Formula  Theory  Remark  Result
tetragonal TiAl(101)/monoclinic PbTi3O7(001) interface  r2SCAN+rVV10  this method failed a lab check: work of separation  work of separation 1.98 J/m²
F-43m SiC(110) on Pm-3m KZnF3(100)  r2SCAN+rVV10  -  work of separation 2.64 J/m²; shortest distance across 1.65 Å; interface dipole 2.30 eV
Cmmm Nb5B6(010) on I23 Bi12GeO20(100)  r2SCAN+rVV10  this method failed a lab check: work of separation  work of separation 3.55 J/m²
rhombohedral Sb2Te3(0001)/trigonal SrZn2As2(0001) interface, coincidence cell 2  r2SCAN+rVV10  -  work of separation 0.375 J/m²; shortest distance across 2.95 Å; interface dipole -0.367 eV
Pnma MoGe2(100) on Pm-3m LaZn(111)  r2SCAN+rVV10  -  work of separation 2.75 J/m²; shortest distance across 2.46 Å; contact potential 1.45 eV
tetragonal Sn(101)/β′-TaRu(110) interface  r2SCAN+rVV10  -  work of separation 3.03 J/m²; shortest distance across 2.78 Å; contact potential -0.533 eV
cubic TaN(100)/cubic ScAuSn(110) interface  r2SCAN+rVV10  this method failed a lab check: work of separation  work of separation 2.20 J/m²
Sb(0001) on MoN(0001) (δ-MoN structure)  r2SCAN+rVV10  -  work of separation 0.820 J/m²; work of adhesion (at most twice the metal's surface energy) 0.601 J/m²; contact angle 0 degrees; spacing 1.60 Å
orthorhombic Sr2Si(100)/rhombohedral SrCN2(11-20) interface  r2SCAN+rVV10  -  work of separation 0.757 J/m²; shortest distance across 2.54 Å; interface dipole 0.533 eV
R-3m Bi4Te3(10-14) on F-43m AlSb(111)B  r2SCAN+rVV10  -  work of separation 0.763 J/m²; shortest distance across 2.62 Å; interface dipole -0.355 eV
rhombohedral NaHoS2(10-14)/orthorhombic AgCu2PS4(010) interface  r2SCAN+rVV10  -  work of separation 0.494 J/m²; shortest distance across 2.26 Å; interface dipole -0.332 eV
perovskite SrBiO3(10-1)/zinc-blende ZnTe(110) interface  r2SCAN+rVV10  -  work of separation 1.18 J/m²; shortest distance across 1.88 Å; interface dipole -0.799 eV